First-principles data

oxygen vacancy near the a-Al2O3/a-InGa3Zn2O8 interface (6.7 Å into the amorphous InGa3Zn2O8 from interface 2, total charge 0, reaction: the O vacancy + H2 → 2 H on its cations) was studied in r2SCAN + harmonic transition-state theory (remark: one path at one site in one model; only H's modes are counted; no tunnelling; not checked against measurements), where its ratio of forward rate constants for H and D, k_f(H)/k_f(D), at 125 °C equals 4.0, its ratio of forward rate constants for H and D, k_f(H)/k_f(D), at 400 °C equals 2.6, its H/D KIE for the reverse step at 125 °C equals 2.2 and its H/D KIE for the reverse step at 400 °C equals 1.7.